| crystal | space group | theory | result |
|---|---|---|---|
| hcp Ho | P63/mmc | r2SCAN meta-GGA | unscreened plasma energy of the conduction electrons 3.35 eV; minimum unscreened ħω_p over polarizations 3.14 eV; lowest volume plasmon energy E_p 7.56 eV; solar absorptance α_s (opaque) 45 %; light transmittance τ_v of a 10 nm layer 24 %; spectral extent of optical hyperbolicity 0.00 eV |
| Ca2ScNi7P3 | I-4m2 | r2SCAN meta-GGA | unscreened plasma energy of the conduction electrons 2.70 eV; minimum unscreened ħω_p over polarizations 1.10 eV; lowest volume plasmon energy E_p 16.13 eV; Q_LSP (−ε′/ε″) at 633 nm 0.22; solar absorptance α_s (opaque) 44 %; light transmittance τ_v of a 10 nm layer 30 % |
| LaSc4Zn5 | P4/mmm | r2SCAN meta-GGA | unscreened plasma energy of the conduction electrons 3.54 eV; minimum unscreened ħω_p over polarizations 2.11 eV; lowest volume plasmon energy E_p 12.76 eV; solar absorptance α_s (opaque) 44 %; light transmittance τ_v of a 10 nm layer 25 %; spectral extent of optical hyperbolicity 0.00 eV |
| Nb4SnC2Bi | P-6m2 | r2SCAN meta-GGA | unscreened plasma energy of the conduction electrons 4.98 eV; minimum unscreened ħω_p over polarizations 3.89 eV; lowest volume plasmon energy E_p 18.49 eV; Q_LSP (−ε′/ε″) at 633 nm 0.15; solar absorptance α_s (opaque) 40 %; light transmittance τ_v of a 10 nm layer 24 % |